Ti₅Se₈ in C2/m, No. 12 by r2SCAN → volume 21.0 Å³ per atom